formula, system, theory, remark, result
free-standing θ-Al₂O₃(001) slab (C2/m) with 6 cation layers, "indices defined for lattice constants 11.8, 2.9, 5.6 Å, nothing adsorbed", one-shot HSE06 on r2SCAN+rVV10 orbitals and geometries, not checked against measurements; it may have no barrier to the lower form; only metastable, "surface energy (mean of both faces) 2.35 J/m2; energy relative to the bulk α (corundum, R-3c) phase 463.1 meV per cation"
epitaxial Rh strained to the in-plane lattice of Pd(110), 1 ML coverage, r2SCAN+rVV10, the slab's magnetism may be an artefact, work function 4.54 eV; shortest distance from the first layer to substrate Pd 2.62 Å; Bader charge per atom of the first layer 0.08 e; magnitude of the top layer's Hirshfeld spin moment per atom 1.57 μB; top layer's d-band centre relative to the Fermi level -1.76 eV
amorphous HfO₂ with 6.7 OH per 100 Å² of surface, "bis(ethylcyclopentadienyl)ruthenium adsorbed on a full inhibitor layer of aniline (bound by aniline + OH* → C6H6N* + H2O; 4.2 per nm²), less one molecule per cell,, in-plane cell area 1.19 nm²", r2SCAN+rVV10, not checked against measurements; one patch of a glass that a learned potential made, molecular adsorption energy (negative if bound) -0.79 eV
first transition state in the aqueous cleavage of the Ge-S bond of Ge(OH)3-SGeH3 (a cluster model of sulfur-passivated germanium) by H3PO4, "3 further explicit waters, etchant at 1 mol/L, associative path; at this point: Ge-O forms and H transfer", ωB97M-V/SMD//B3LYP-D4, -, Ge-S Wiberg bond order (bond to the leaving group) 0.98; intrinsic atomic orbital charge on the central Ge 1.48 e; intrinsic atomic orbital charge on the leaving S -0.46 e; Ge-O Wiberg bond order (forming bond) 0.12